When tetragonal AgO4I (I-42m) (-0.5% (001) biaxial strain) is calculated with vdW-DF-C09, the lowest optical phonon at the zone centre (negative if imaginary) is 72.20 cm⁻¹. We ran GFN1-xTB (tight binding) on a sheet of NbSe2 (+1.2% biaxial strain in its plane) and found that its lowest optical phonon at the zone centre (negative if imaginary) is 109.0 cm⁻¹.